DFT-PBEsol gives trigonal Cd4Pb2S3Se3 in P3m1, No. 156 a density of 5.675 g/cm³, a mean distance to the nearest neighbour of 2.610 Å, a lattice constant a of 4.241 Å, a lattice constant c of 22.48 Å and a mean distance from the Pb site to its 4 nearest neighbours of 2.886 Å.

DFT-PBEsol gives orthorhombic PbZrO3 in Cmcm, No. 63 a density of 8.241 g/cm³, a mean distance to the nearest neighbour of 2.185 Å, a lattice constant a of 8.166 Å, a lattice constant b of 8.270 Å, a lattice constant c of 8.269 Å and a mean distance from the Pb site to its first shell of neighbours of 2.759 Å. When PbZrO3 (Pbam) is measured, the density is 8.3 g/cm³.

DFT-PBEsol gives orthorhombic Pd3In2CuSn2 in Pmm2, No. 25 a density of 9.626 g/cm³, a mean distance to the nearest neighbour of 2.733 Å, a lattice constant a of 4.371 Å, a lattice constant b of 6.343 Å, a lattice constant c of 5.288 Å and a mean distance from the In site to its 12 nearest neighbours of 3.004 Å.

DFT-PBE gives cubic AgAl5Se8 in F-43m, No. 216 (-1.5% (001) biaxial strain) a density of 4.647 g/cm³, a mean distance to the nearest neighbour of 2.500 Å, a shortest distance from Se to its first shell of neighbours of 2.496 Å, a longest distance from Se to its first shell of neighbours of 2.776 Å and a strain normal to the (001) plane of 2.423 %.

DFT-PBEsol gives Hg2SeTe in P4/mmm a density of 10.04 g/cm³, a mean distance to the nearest neighbour of 2.927 Å, a lattice constant a of 4.139 Å, a lattice constant c of 5.869 Å and a mean distance from the Hg site to its 6 nearest neighbours of 2.929 Å.

DFT-PBEsol predicts that cubic Ni2InSn in Fm-3m, No. 225 has a density of 9.653 g/cm³, a mean distance to the nearest neighbour of 2.696 Å, a lattice constant a of 6.227 Å and a mean distance from the In site to its 8 nearest neighbours of 2.696 Å.

DFT (r2SCAN) predicts that pyrite-type HAlO2 (uniaxial strain ∥ [001]: +2.4%) has a density of 3.650 g/cm³, a mean distance to the nearest neighbour of 1.371 Å, a shortest distance from O to its first shell of neighbours of 1.182 Å, a longest distance from O to its first shell of neighbours of 1.182 Å and a mean transverse strain of -0.441 %. In the lab, unstrained HAlO2 (phase not stated) shows a density of 3.014 g/cm³.

DFT (r2SCAN) predicts that monoclinic YBiSc8Ga2N12 in C2/m, No. 12 has a density of 5.617 g/cm³, a mean distance to the nearest neighbour of 2.216 Å, a lattice constant a of 9.167 Å, a lattice constant b of 9.153 Å, a lattice constant c of 7.175 Å and a β of the conventional cell of 108.6 °.